amorphous In-Ga-Zn-O (In:Ga:Zn = 1:4:1), O atom (of a hydroxyl; neighbours Ga at 1.89 Å (which has 3 O), In at 2.22 Å (6 O); H at 0.983 Å; 0.98 Å from the defect) at an O vacancy holding two H (charge +2; as one H on metal and a hydroxyl; the missing O was bonded to 3 Ga; nearest metals Ga at 1.5 Å, Zn at 2.9 Å, Ga at 3.0 Å, Ga at 3.0 Å and Ga at 3.0 Å)
functional: LAK ΔSCF on r2SCAN geometries
remark: a learned potential made the glass; includes a lasting rearrangement of the glass; without the cell's charged background, about 0.2 eV higher per unit of positive charge
O 1s core-level binding energy shift relative to the O average in the defect-free film: 1.03 eV

zinc-blende ZnS [F-43m, No. 216], Na interstitial defect (Na_i), in the lowest-energy configuration along its migration path
functional: DFT (PBEsol)
remark: not checked against measurements
isotropic elastic dipole in charge state +1 with the Fermi level at the VBM (positive for lattice expansion): 8.2 eV

ZrB2 [P6/mmm, No. 191], V_B–O complex
functional: PBEsol on rescaled r2SCAN geometries
remark: not checked against measurements
log₁₀ c_v for 50% O trapping at 100 °C (c_v in vacancies per host atom): -44.8
log₁₀ c_v for 50% O trapping at 400 °C (c_v in vacancies per host atom): -25.0
log₁₀ c_v for 50% O trapping at 800 °C (c_v in vacancies per host atom): -15.8

AlEt3 adsorbed on fluorinated anatase TiO2(101), with 5.2 terminal F and 5.2 bridging F per nm², molecularly adsorbed at 0.86 per nm²
functional: RPBE-D3//r2SCAN+rVV10
remark: not checked against measurements; the gap nearly closes, so it's sensitive to the cell and method; counts from the monomer, though the vapour can be largely dimers; at best metastable, as a reacted form is lower in r2SCAN+rVV10
adsorbate binding energy E_b (more negative = stronger binding): -1.31 eV

Si3Ge (P-4m2) with V on 6.25% of the Ge sites (7.5×10²⁰ cm⁻³), ordered alloy, periodic array of neutral dopants, at the undoped r2SCAN lattice, no spin-orbit coupling
functional: DFT (r2SCAN)
remark: not checked against measurements
band center of the minority-spin V d impurity band in the conduction band relative to E_VBM: 1.44 eV
lower edge of the minority-spin V d resonance in the conduction band relative to the valence band maximum: 0.60 eV
top of the minority-spin V d-derived conduction-band states, measured from the valence band maximum: 2.55 eV
occupancy of the minority-spin V d level in the conduction band: 0.0 %
V weight of the minority-spin V d level in the CB: 48 %

2H-WSe2, Ta on the W site next to a Se vacancy defect (TaW–VSe), 2H polytype, at the measured lattice, charge -1, atom: Se with 2 W at 2.50 Å and 1 Ta at 2.54 Å, 2.5 Å from the defect
functional: PBEsol ΔSCF on r2SCAN geometries
remark: such values missed their lab check, which had only other elements
ΔE_B(Se 3d) relative to the perfect crystal: -0.67 eV

gas-phase channel e⁻ + W(CO)4·C5H5N → W(CO)4 + C5H5N•⁺ + 2 e⁻, py: pyridine
functional: B2GP-PLYP-D3(BJ)//ωB97X-D3(BJ)
remark: not checked against measurements
thermochemical reaction threshold ΔE(0 K): 11.08 eV

Ge vacancy near the SiO2/relaxed Si0.25Ge0.75(001) interface, 3.3 angstroms inside the Si0.25Ge0.75 from interface 2, at a site with 3 Ge and 1 Si bonds
functional: TASK
remark: one site in one model; shallow levels aren't counted; a nearby site is lower; a lower state of another sort isn't counted
preferred charge state in the p-type limit (Fermi level at the Si0.25Ge0.75 VBM): 0.00 e
stable charge state at the CBM of Si0.25Ge0.75: -2 e

extra O atom at an interstitial site near the amorphous HfO2/amorphous InGaZnO4 interface, defect 5.9 Å deep in amorphous InGaZnO4 from interface 2, attached to 1 In, 1 O and 1 Zn when its charge is 0, to 1 Ga, 1 In and 1 Zn when it is -2
functional: TASK
remark: one site in one model; the glass itself may hold the carrier; its depth differs with its charge; the same calculation in HSE06 missed its lab check
thermodynamic charge-state transition energy (0/-2) measured from the valence band top of amorphous InGaZnO4: 0.79 eV

amorphous-phase InGaZnO4, reaction Ga-O + HBr → Ga-Br + H-O of one molecule with one Ga-O bond, one site chosen for a low-lying TS, bond length 2 Å, attacked Ga neighbors: 5 O, leaving O neighbors: 2 Ga + 2 In, angles to the bond: 93°, 100°, 121°
functional: r2SCAN+rVV10
remark: a learned potential made the glass; other bonds change too; the molecule falls apart with no barrier; the attacked bond doesn't fully break; includes a lasting rearrangement of the glass
change in zero-point energy on reaction (from the free molecule and the empty glass): 0.17 eV

zinc-blende InP, Ti on the In site (TiIn), total magnetic moment 0 μB for q = +1 and 1 μB for q = 0
functional: hybrid DFT (HSE06)
(+/0) level relative to the valence band maximum: 0.59 eV
(+/0) level's depth below the conduction band minimum: 0.76 eV
experiment: InP (F-43m): defect level below the conduction band = 0.63 eV (for Ti, donor, substitutional, DLTS), defect level below the conduction band = 0.6 eV (for Ti, deep donor, approximate)

Sb_Si substitution at a Si dangling bond backed by two C and one N, near the interface of nitridated SiO2 on 4H-SiC(11-20), 4H-SiC side, 0.7 Å from interface no. 1
functional: HISS
remark: one site in one model; one charge is only metastable; its depth differs with its charge; the same calculation in HSE06 missed its lab check
ε(-1/-2) − E_VBM, 4H-SiC: 4.42 eV

wurtzite AlN, Au on the Al site (AuAl), charge 0, spin 1, about C1 symmetry, nucleus: N with 3 Al at 1.87 to 1.88 Å and 1 Au at 2.17 Å, 2.17 Å from the atom with the most spin
functional: hybrid DFT (HSE06)
l = 1 component of the spin population in the atom's PAW sphere: 0.251 electrons

Tm-doped antipolar orthorhombic Pbca Hf0.5Zr0.5O2 with 12.5% Tm on the cation sites and 3.12% charge-compensating O vacancies on the O sites, no applied stress, one SQS realization with cell contents Hf14Zr14Tm4O62
functional: DFT (LDA)
remark: not checked against measurements
energy above the polar orthorhombic phase (Pca2_1): -0.2 meV per formula unit

clean β-Si3N4(10-10) surface, N atom (bonded to 2 C and Hf, and to Si of the surface; one of 2 alike) of intact adsorbed Hf(NMe2)4, adsorbed at a surface density of 0.76 × 10¹⁴ per cm²
functional: PBEsol ΔSCF on r2SCAN+rVV10 geometries
remark: not checked against measurements; at best metastable, as a reacted form is lower; a bond of the surface opens
core-level shift (CLS) of N 1s referenced to the N atom with 2 C and one Hf as nearest neighbors in an isolated Hf(NMe2)4 molecule: 2.98 eV

a-Ga-Zn-O (cation ratio Ga:Zn = 5:1), O atom (bonded to 3 Ga; 2.80 Å from the defect) at an O vacancy (charge +2; the missing O was bonded to 3 Ga; nearest metals Ga at 2.0 Å, Ga at 2.1 Å, Ga at 2.7 Å, Ga at 2.7 Å and Zn at 3.2 Å)
functional: HSE06 on r2SCAN geometries
remark: such values missed their lab check; a learned potential made the glass
¹⁷O NMR quadrupolar coupling parameter C_Q: 6.37 MHz

amorphous In-Ga-Zn oxide (In:Ga:Zn = 3:1:1), In atom (bonded to 6 O at 2.11 to 2.47 Å), defect-free, quenched sample 6
functional: LAK on r2SCAN geometries
remark: such values missed their lab check, which had only other elements; a learned potential made the glass; the sign means little, as η is near 1
QCC C_Q for In-115: 170 MHz

(110)-oriented silicon in which every top surface atom carries one H atom, etch step Br2(g) → Br (on a further Si) + Br (on the site's own Si), with the surface's Si-Si parted, and Si-H formed (the first reaction of Br2 near the Si-H end group's bond of (*Si)(*SiH)2SiH), supercell cross-section 1.25 nm²
functional: HSE06-D3(BJ)//r2SCAN+rVV10
remark: not checked against measurements
ΔE_ads prior to reaction (< 0 when bound): -0.30 eV
reaction energy from separated reactants to product: -0.50 eV

dissociation of adsorbed CH3OH into adsorbed CH2OH and H on CH2CHCH2-precovered Ir(211) (1.8 CH2CHCH2 per nm²), cell cross-section 1.09 nm^2
functional: harmonic transition-state theory on rev-vdW-DF2
remark: this method missed its lab check on clean surfaces' barriers; any barrier to entering the layer is left out
log10 γ (reaction probability per gas-phase collision with the surface, no blocking by the layer, 300 °C): -1.3

Hf(NMe2)4 adsorbed on bare tetragonal SrTiO3(001), SrO-ended, coverage 0.83 per nm², intact
functional: r2SCAN+rVV10
remark: the real surface's reconstruction is left out
net Bader charge of the adsorbate: -0.30 e
shift in the local vacuum level above the surface upon adsorption: 0.98 eV

zinc-blende GaP [F-43m, No. 216], Os on the Ga site (OsGa), charge 0, spin 1/2, about C3v symmetry, nucleus: P with 1 Os at 2.27 Å and 3 Ga at 2.37 to 2.40 Å, 2.27 Å from the atom with the most spin, mean of 3 alike
functional: hybrid DFT (HSE06)
remark: the isotropic part lacks core polarization
weakest principal phosphorus-31 hyperfine coupling: -14.5 MHz
³¹P hyperfine parameter A_yy (principal value of intermediate magnitude): -26.4 MHz
³¹P HFC A_zz (principal value of largest magnitude): -32.6 MHz

c-BN, B-on-N antisite defect (BN), total magnetic moment 0 μB for q = +4 and 1 μB for q = +3
functional: HISS + one-dimensional multiphonon theory with HSE06 coupling
remark: one charge is never the lowest (negative U); an unsure charge correction; the repulsion is overstated; such values missed their lab check badly, and real capture can be far faster
hole capture cross-section σ_p at 300 K via direct multiphonon emission, defect charge q = +3 before capture: 1.1e-23 cm²

thermal ALD, NiCp2/CH3CH2I/H2, Ni on Ni(111), doses: 10 Pa for 2 s then 100 Pa for 10 s then 100 Pa for 10 s, with 5 s purges
functional: a mean-field microkinetic model on r2SCAN+rVV10//rev-vdW-DF2 (worse than guessing on published processes)
remark: this model missed its lab check; the model has no sink for the precursor's carbon, so any that stays limits growth; self-limited growth, with solid C favoured
net Ni gain per ALD cycle at a substrate temperature of 200 °C: 0.42 atoms/nm²

amorphous In-Ga-Zn oxide (In:Ga:Zn = 2:3:1), 102 O atoms, defect-free, quenched sample 7
functional: DFT (r2SCAN)
remark: not checked against measurements; a learned potential made the glass
one-sigma scatter of initial-state 1s BE shifts among O atoms: 0.35 eV
most negative O 1s core-level binding-energy shift from the average (initial-state approximation): -0.82 eV
ΔBE_max(O 1s) (initial-state approximation, referenced to the site average): 0.70 eV